Simulation summary

Compound & Space group & Case & expt. & Method & Result \\
\hline
β-palladium monohydride & - & - & cohesive energy 3.29 eV per atom & r²SCAN & crystal density 10.34 g/cm³; ΔE vs. competing phases 51 meV per atom; cohesive energy 3.28 eV atom⁻¹; density of states at the Fermi level 0.22 per eV per atom \\
tetragonal In$_{8}$Lu$_{2}$Cs & P4/mmm & NM calculation & - & PBE & crystal density 6.98 g/cm³; cohesive energy 2.74 eV atom⁻¹; density of states at the Fermi level 0.45 per eV per atom \\
BaTiN2 & P4/nmm & - & - & r²SCAN & crystal density 5.55 g/cm³; ΔE vs. competing phases -127 meV per atom; cohesive energy 5.60 eV atom⁻¹ \\
hexagonal TiAuS$_{2}$ & P$\bar{6}$m2 & - & - & PBE & crystal density 6.69 g/cm³; ΔE vs. competing phases 46 meV per atom; cohesive energy 4.54 eV atom⁻¹; density of states at the Fermi level 0.21 per eV per atom \\